Formula; Symmetry; System; Functional; Remark; Result
sulfur-vacancy–hydrogen complex near the interface of amorphous-Al2O3-capped monolayer MoS2; -; 1.5 Å into the monolayer MoS2 from interface 1; HSE06+D3(BJ); "one site in one model; this method missed its lab check"; a_iso (95Mo, atom with the most spin, q = -1) 28.4 MHz
gaseous Y(iPr-fmd)3; -; name: tris(N,N'-diisopropylformamidinato)yttrium; binary-encounter-Bethe (BEB) theory on Hartree-Fock orbitals with an ωB97M-V threshold; not checked against measurements; "total electron-impact ionization cross section at 8 eV 0.350 Å²; total electron-impact ionization cross section at 10 eV 1.51 Å²; total electron-impact ionization cross section at 12 eV 2.98 Å²; total electron-impact ionization cross section at 15 eV 8.48 Å²; total electron-impact ionization cross section at 20 eV 23.0 Å²; total electron-impact ionization cross section at 30 eV 45.2 Å²"
the aqueous cleavage of the Si-Ge bond of SiH(GeH3)2-GeH3 (a cluster model of SiGe) by water (helped by NH3); -; 3 further explicit waters, etchant at 1 mol/L, direct path with no adduct; ωB97M-V/SMD//B3LYP-D4; "this method missed its lab check; the change with temperature is unreliable; ωB97M-V's barriers for Ge and SiGe are far above those from measured etch rates"; "Gibbs free energy of activation ΔG‡ at 80 °C for the greatest climb from the reactants or any previously reached minimum 89.4 kJ/mol; lg(k/s⁻¹) per bond from Eyring theory at 80 °C and c(etchant) = 1 mol/L -0.4"
wurtzite AlN; P63mc; Ni on Al's site, charge -1, spin 1, about Cs symmetry, nucleus: Al with 4 N at 1.86 to 1.90 Å, 3.04 Å from the atom with the most spin; PBEsol on HSE06 geometries; -; "e²qQ/h of ²⁷Al -2.36 MHz; spin density integrated over the atom's Voronoi cell 0.005 electrons"
β-Si3N4(0001) with 6.0 F and 6.0 NH per nm²; -; "Cl atom (bonded to Ta; Cl-Ta 2.30 Å; one of 4 alike) of intact adsorbed TaCl5, coverage 0.67 per nm²"; PBEsol ΔSCF on r²SCAN+rVV10 geometries; not checked against measurements; Cl 2p3/2 BE shift from the 5-atom average of Cl bonded to Ta in gas-phase TaCl5 -1.41 eV
NH overlayer on Rh(100); -; 1.16 nm² cell; r²SCAN+rVV10//rev-vdW-DF2; -; "E_f per adsorbate at 0.9 nm⁻² (average, referenced to NH3(g) and H2(g)) -0.53 eV; E_f per adsorbate at 3.4 nm⁻² (average, referenced to NH3(g) and H2(g)) -0.52 eV; E_f per adsorbate at 5.2 nm⁻² (average, referenced to NH3(g) and H2(g)) -0.38 eV; E_f per adsorbate at 6.9 nm⁻² (average, referenced to NH3(g) and H2(g)) -0.31 eV"
rutile TiO2 with 2 Ti replaced by La and 1 by W in a supercell of 16 formula units; -; lowest arrangement found, stress-free, space group P1, the ideal rutile cell's axes a ≤ b, single domain at 0 K and fixed strain; r²SCAN+rVV10 with PBEsol's Born charges and ε∞; "this method missed its lab check; the rutile cell is partly reconstructed; the rutile cell can't hold a distortion that may lower it; the cell is polar, so this may be a frozen ferroelectric's response; undoped rutile TiO2 comes out much too soft"; "smallest eigenvalue of the static dielectric tensor 28.4; intermediate principal static relative permittivity 58.8; maximum principal static relative permittivity 75.0"
monoclinic HfO2(010) between Pt(111) electrodes; -; "O atom (bonded to 3 Hf at 1.99 to 2.16 Å; 2.7 Å from the defect's centre; 4.4 Å into the monoclinic HfO2(010) from the electrode's outer plane) at H on O's site (1.7 Å into the monoclinic HfO2(010) from the electrode's outer plane) in a stack"; PBEsol ΔSCF on r²SCAN geometries; "atoms' shifts narrowly missed their lab check; one small model of the interface; the shift's zero is unsure by a few tenths of an eV"; "O 1s CLS vs. the average BE 3–5.5 Å from the metal in defect-free m-HfO2(010) 0.00 eV; O 1s ΔBE, initial-state part (ref. mean line 3–5.5 Å from the metal in defect-free m-HfO2(010)) 0.02 eV; final-state contribution to the O 1s core-level shift relative to the average line 3 to 5.5 Å from the metal in defect-free monoclinic HfO2(010) -0.02 eV"
cubic nickel disilicide; Fm-3m, no. 225; vacancy-mediated Sc diffusion, starting from Sc on Ni's site and a vacancy of Ni, whose lowest pair has Sc moved to Si's site; optB86b-vdW on r²SCAN geometries; "not checked against measurements; an upper bound; activation energies built on it missed their lab check"; "barrier to long-range 3D migration 2.98 eV; peak energy of the highest impurity–vacancy exchange step, measured from the most strongly bound impurity–vacancy pair 1.46 eV"
Zn atom inserted into amorphous ZrSiO4; -; charge +1, Fermi level at mid-gap, mean over cells' lowest sites; DD-PBE0 on r²SCAN geometries; "not checked against measurements; a learned potential made the glass; charge or spin leaves the guest in some cells"; solution energy relative to a free Zn atom -0.85 eV
hydroxylated hexagonal La2O3(0001), with 10.0 OH per nm²; -; band of the O-H stretch of weakly hydrogen-bonded OH bonded to Hf and two La (one mode per cell) at the reacting site before the step O-HfCl3* + H2O → O-HfCl2(OH)* + HCl (earlier: HfCl4 binds at O-H and loses Cl as HCl), 1.2 nm² cell; rev-vdW-DF2; "such values missed their lab check in r2SCAN+rVV10; one of several forms of this termination"; harmonic wavenumber 3561 cm-1
Co solute at the Σ9(114)[1-10] STGB in fcc Ir; -; one solute atom per 1.25 nm²; PBEsol; the same calculation in r2SCAN missed its lab check; solute segregation energy to the lowest-energy site from a substitutional site in bulk Ir (negative if bound) -0.34 eV
wz-ZnO with a cation-site Ca concentration of 8.33%; -; (0001) film at +2% biaxial strain, one quasi-random Zn44Ca4O48 cell, uniform polarization reversal through the layered hexagonal structure; PBEsol; not checked against measurements; "polarization switching barrier 135.1 meV per formula unit; reaction energy of polarization switching, E_final − E_initial, without dopant rearrangement -0.1 meV per formula unit; spontaneous polarization P_s (half the switched charge along c) 72.4 μC cm⁻²"
fully strained Al0.25Ga0.75N on (0001) GaN; -; "N atom (bonded to 4 Ga at 1.86 to 2.01 Å; 3.2 Å from the defect's centre; 6.1 Å into the GaN from the interface at the N face (000-1) of GaN) at an N vacancy (charge +3; 6.2 Å into the GaN from the interface at the N face (000-1) of GaN) in a stack"; PBEsol ΔSCF on HSE06 geometries; "atoms' shifts narrowly missed their lab check; one small model of the interface; the alloy is an ordered stand-in"; "N 1s XPS peak shift towards higher binding energy from the mean peak position inside defect-free GaN 1.14 eV; initial-state N 1s CLS vs. the mean line of the defect-free GaN interior 1.27 eV; final-state contribution to the N 1s binding-energy shift relative to the mean line inside defect-free GaN -0.13 eV"
unsaturated bond on a Ga atom bonded to three N atoms, close to the interface of HfO2 on GaN(0001); -; 0.7 Å into the GaN from interface 1, the Ga face, (0001), of GaN against HfO2, total charge 0, reaction: Ga• + H2O → Ga-OH + H; r2SCAN; "one path at one site in one model; the end was held apart, and is no minimum; the released atom ends up bonded, not free; a doubtful saddle; no saddle lies above both ends; not checked against measurements"; activation energy for the reverse reaction, E_a,r 0.00 eV
C interstitial at the coincidence-site-lattice interface between Al3Sc(111) and N-terminated TaN(0001) with the WC structure; -; one solute atom per 0.87 nm², matched at 1:4 surface cells, rotated by 0°, TaN strained by -1.6% and -1.6%; r2SCAN; "not checked against measurements; an idealized interface, with no sites tried inside the TaN"; energy of the solute at its most stable segregation site minus that at an interstitial site in bulk Al3Sc -0.09 eV